AM05 predicts that TaSi2C3 (P3m1) (+1% uniaxial deformation along [0001]) has a density of states within about 0.2 eV of the Fermi level of 0.408 states/eV per atom, an energy relative to the unstrained cell of 1.503 meV/atom and a uniaxial stress, positive in tension of 3.957 GPa.

HSE06 predicts that AlInAg2S2Se2 (P1) has a lowest optical phonon at the zone centre (negative if imaginary) of 34.99 cm⁻¹.

SevenNet-0 (machine-learned potential) gives TiZrSr2O6 (C2/m) a volume of 13.3 Å³ per atom.

PBEsol predicts that Co4Ir (R-3m) has a transverse speed of sound in a polycrystal of 3.230 km/s and an elastic Debye temperature of 475.3 K.

HSE06 predicts that BaAuCu (P-6m2) has a lowest optical phonon at the zone centre (negative if imaginary) of 74.90 cm⁻¹.

MACE-MPA-0 (machine-learned potential) gives SrB2ZrS3O3 (P1) (remark: without LO-TO splitting) a top optical phonon of 1177 cm⁻¹.

MS2 gives AlTiIrW (F-43m) an energy of formation of -0.23 eV per atom.

PBEsol gives InBi2S4Cl (C2/m) a volume of 22.7 Å³ per atom.

PBEsol+D3(BJ) predicts that LiNa7O4 (P-43m) (remark: doubtful) has a hole mass (harmonic mean over directions) of 4.756 m_e.

MACE-MPA-0 (machine-learned potential) gives NaIBr2 (P63/mmc) a bulk modulus of 10 GPa.

r2SCAN gives Rh2Zr2AsP (P-4m2) a mean electronic relative permittivity of 15.07 and a long-wavelength refractive index (mean over directions) of 3.882.

WC gives ZnMg4O5 (Immm) (at p = 6 GPa) a volume of 9.3 Å³ per atom.

r2SCAN gives YNiAuZn (R3m) (+1.5% biaxial strain in the (0001) plane) a lattice constant a of 4.341 Å, a lattice constant c of 13.61 Å, a density of 9.194 g/cm³, a mean distance to the nearest neighbour of 2.624 Å, a shortest distance from Ni to its first shell of neighbours of 2.515 Å and a longest distance from Ni to its first shell of neighbours of 3.056 Å.

PET-OMAD-S (machine-learned potential) gives HgCuAgGeSe4 (I-4) a volume of 24.2 Å³ per atom.

PBEsol gives KCsSe (P42/mmc) (fixed CsKS cell) (remark: without LO-TO splitting) a top optical phonon of 141 cm⁻¹.

r²SCAN+SOC predicts that YSc3Ga2N6 (P2/m) has a hole mass (harmonic mean over directions) of 0.340 m_e.

PBEsol predicts that HfSi2C3 (P3m1) has a hole mass (harmonic mean over directions) of 0.457 m_e.

PBEsol predicts that ZnMgS2 (Cm) has a static permittivity of 7.8.

HSE06 predicts that Lu2Ge2O7 (C2/m) has a mean distance from the Lu site to its 6 nearest neighbours of 2.240 Å.

PBEsol+D3(BJ) predicts that ZnPSe2S (P-1) has a volume of 20.4 Å³ per atom.

LDA predicts that MgBaOPo (P63mc) (+2% (0001) biaxial strain) has a volume of 27.7 Å³ per atom.

PBEsol+D3(BJ) predicts that BaNaAs (F-43m) (remark: doubtful) has a lowest optical phonon at the zone centre (negative if imaginary) of 143.4 cm⁻¹.

LDA predicts that KScTe2 (P-3m1) has a calculated smallest direct gap of 0.874 eV.

PBEsol gives PtMgP (P-6m2) an energy of formation of -0.67 eV per atom.

HSE06 predicts that GaCo2LiO4 (I-42m) has a calculated band gap of 2.91 eV.

PBEsol gives Co4NiCu (F-43m) an elastic constant C44 of 90.99 GPa, a largest spin moment on one atom of 1.749 μB, a Poisson's ratio (Hill average) of 0.332, a longitudinal speed of sound in a polycrystal of 5.827 km/s, a transverse speed of sound in a polycrystal of 2.923 km/s and an elastic Debye temperature of 435.8 K.

r2SCAN predicts that TiTaInC (P-6m2) has a resistivity from phonons at 300 K (in the basal plane) of 22.40 μΩ cm, a resistivity from phonons at 300 K (along c) of 47.07 μΩ cm, an electron-phonon coupling constant λ of 0.259 and an electrons' mean free path at 300 K of 9.838 nm.

PBEsol gives L12 Pd3V (+0.8% (111) biaxial strain) (remark: not the ground state) a lowest optical phonon at the zone centre (negative if imaginary) of 136.1 cm⁻¹.

HISS gives MgCd2Zn2Se5 (Imm2) a calculated smallest direct gap of 2.522 eV.

HSE06 gives Zn2BeS2Te (P3m1) a calculated band gap of 1.46 eV.

r2SCAN predicts that PtZnScMg (P4mm) has an energy of formation of -0.72 eV per atom.

PBEsol predicts that Ta3AlB8 (P6/mmm) (on the lattice of Mg3AlB8) has a density of states within about 0.4 eV of the Fermi level of 0.247 states/eV per atom.